Computed values

formula; symmetry; case; theory; remark; result
interstitial H in amorphous In-Ga-Sn oxide (In:Ga:Sn = 4:1:1); -; 155-atom sample no. 1, Fermi level at the conduction band minimum, against ½H2; HISS; "a learned potential made the glass; not checked against measurements"; "formation energy at the most stable site (charge +1) -1.12 eV; formation energy at the most stable site (charge -1, counting only the hydride at -1) 0.83 eV; formation energy at the most stable site (charge -1, as a hydroxyl beside two trapped electrons) -0.42 eV"
Si(100) (2×1) dimer surface, one NH2 and one H per dimer, NH2 on the same-side atom of successive dimers; -; reaction N-H* + Hf(NEtMe)4 → N-Hf(NEtMe)3* + HNEtMe (first ligand exchange), surface supercell of 1.18 nm²; r2SCAN+rVV10; crowded by its periodic images; "H-N distance at the transition state (a bond that the reaction forms) 1.35 Å; Hf-N distance at the transition state (a bond that the reaction forms) 2.43 Å; N-H distance at the transition state (a bond that the reaction breaks) 1.27 Å; Hf-N distance at the transition state (a bond that the reaction breaks) 2.24 Å; lower bound on the transition state's imaginary frequency 1107 cm-1"
reaction Mo((CH3)3CN)2Cl2(g) → Mo(s) + 2 CH3C(CH2)CH3(g) + Cl2(g) + H2(g) + N2(g); -; -; CCSD(T) with measured sublimation enthalpies; -; reaction enthalpy at 298 K 3.42 eV
clean Cu(111) surface; -; Cl atom (bonded to Mo, and to 2 Cu of the surface) of intact adsorbed MoO2Cl2, surface coverage 1.14 nm⁻²; r2SCAN ΔSCF on r2SCAN+rVV10 geometries; "not checked against measurements; partly dissociated, with a bond stretched by over 18%; at best metastable, as a reacted form is lower"; "core-level Cl 2p3/2 binding-energy shift (relative to Cl bonded to Mo in gaseous MoO2Cl2, after adding the adsorbate-free surface's work function) -3.51 eV; initial-state part of the Cl 2p3/2 shift (relative to Cl bonded to Mo in gaseous MoO2Cl2, after adding the adsorbate-free surface's work function) -0.62 eV; final-state (screening) part of the Cl 2p3/2 shift (relative to Cl bonded to Mo in gaseous MoO2Cl2, after adding the adsorbate-free surface's work function) -2.89 eV"
bare RuAl(110); -; "surface Ru atom (bonded to 6 Al and 4 Ru, and to Cl of the adsorbate; level with the adsorbate-free surface's top heavy atom; one of 4 alike) beside intact adsorbed TiCl4, coverage 1.00 per nm²"; PBEsol ΔSCF on r2SCAN+rVV10 geometries; "its lab check passed, but had no case like this; partly dissociated, with a bond stretched by over 18%; at best metastable, as a reacted form is lower"; core-level Ru 3d5/2 binding-energy shift (relative to the substrate's own line) -0.04 eV
amorphous Al2O3 surface with an OH density of 7.2 nm⁻²; -; "reaction [C4H12NSi]* + Mo(MeCp)(CO)2(NO) → [C4H12NSi]Mo(MeCp)(CO)(NO)* + CO (Mo(MeCp)(CO)2(NO) = dicarbonyl(methylcyclopentadienyl)(nitrosyl)molybdenum) at a full inhibitor layer of bis(dimethylamino)dimethylsilane (bound by SiMe2(NMe2)2 + H* → SiC4H12N* + C2H7N; 1.8 per nm²), less one molecule per cell,, supercell area of 1.11 nm²"; r2SCAN+rVV10; "an unconfirmed saddle; one patch of a glass that a learned potential made; the slab has a lower form"; "reacting Mo-N distance at the transition state 2.70 Å; reacting Mo-C distance at the transition state 2.41 Å"
gaseous TiCl3(OH); -; name: trichloro(hydroxo)titanium; ωB97M-V//ωB97X-D3(BJ); -; "Cl 3p share of the orbital emptied by vertical ionization 100 %; root-mean-square radius of the orbital emptied by vertical ionization 2.3 Å"
the gas-phase dissociative ionization e⁻ + AlEtCl → AlEt + Cl⁺ + 2 e⁻; -; -; CCSD(T)//ωB97X-D3(BJ); not checked against measurements; thermochemical threshold energy at 0 K 16.51 eV
am-In2O3; -; O atom (bonded to 4 In at 2.15 to 2.34 Å), defect-free, melt-quenched sample 1; HSE06 on r2SCAN geometries; "such values missed their lab check; a learned potential made the glass"; quadrupole coupling C_Q of ¹⁷O 4.97 MHz
borophosphosilicate glass with three B and two P to 14 Si (modelled as Si28B6P4O75); -; one HCl molecule, at one cell's bottleneck, in a ring of 8 Si, 2 B, 1 P and 11 O atoms, centred 1.31 Å from the nearest atom of the undisturbed glass, closest contact H to O 2.19 Å; transition-state theory on r2SCAN+rVV10; "not checked against measurements; the glass is a bond-switching model; for the intact gas, which may also react with the glass; uncertain by an order of magnitude or more; a real film may be far more permeable"; "log10 of the permeability in mol/(m s Pa) (that cell's, dilute gas, 200 °C) -28.8; log10 of the permeability in mol/(m s Pa) (that cell's, dilute gas, 400 °C) -24.6; log10 of the permeability in mol/(m s Pa) (that cell's, dilute gas, 900 °C) -20.2"
ZrN; Fm-3m, no. 225; V_Zr^{×}, chemical potentials bounded by the elemental phases or spontaneous vacancy formation, competing compounds not considered; PBEsol on r2SCAN geometries; not checked against measurements; "formation energy (Zr-rich) 2.97 eV; formation energy (N-rich) 0.00 eV"
free-standing (110) film of 7 cation layers cut from zinc blende (F-43m) GaN; -; indexing cell: 4.5 × 4.5 × 4.5 Å, adsorbates: none; one-shot HSE06 on r2SCAN+rVV10 orbitals and geometries; "not checked against measurements; the k-mesh can miss a band edge"; "ionisation energy (mean of both faces) 6.60 eV; electron affinity (mean of both faces) 3.80 eV; theoretical band gap (counting any surface states) 2.79 eV"
gas-phase reaction Rh(hfac)(CO)2 + H2 → RhH(CO)2 + Hhfac; -; hfac: hexafluoroacetylacetonato; ωB97M(2)//PBE0-D3(BJ); not checked against measurements; reaction enthalpy at 298 K 176.1 kJ/mol
dissociation of adsorbed CH3CH(CH3)O into adsorbed CH3C(CH3)O and H on Rh(111); -; -; RPBE//rev-vdW-DF2; not checked against measurements; reaction energy (each species adsorbed separately) 0.15 eV
perovskite-phase SrTiO3 with Ge occupying 1 of the Ti sites in 8 formula units; -; relaxed to zero stress, R-3 symmetry, referred to the pseudocubic cell with a ≤ b ≤ c; r2SCAN+rVV10; "not checked against measurements; its symmetry isn't settled"; "lattice constant a 3.884 Å; lattice constant b 3.884 Å; lattice constant c 3.884 Å; volume per formula unit 58.58 Å³; mean bond angle at the anions that join octahedra 175.1 degrees"
substitutional S at the Al site of the Σ5 (310)[001] symmetric tilt grain boundary in CsCl-type RhAl; -; Al-site substitution at the site of greatest compression, GB area per solute 0.84 nm²; r2SCAN; not checked against measurements; segregation energy from a substitutional site in bulk RhAl (negative if bound) -0.74 eV